Computed values

amorphous InGaZnO4 of low density (4.75 g/cm³), Zn atom (bonded to 3 O; 3.33 Å from the defect) at an O vacancy (charge 0; the missing O was bonded to 3 In; nearest metals In at 1.9 Å, In at 2.0 Å, In at 3.0 Å, Zn at 3.3 Å and In at 3.6 Å); DFT-r2SCAN (remark: not checked against measurements; a learned potential made the glass; with the core hole its sign may differ); initial-state Zn 1s binding-energy shift (relative to its element's mean in the defect-free film): 0.66 eV; initial-state Zn 1s binding-energy shift (relative to the same atom without the defect): 0.10 eV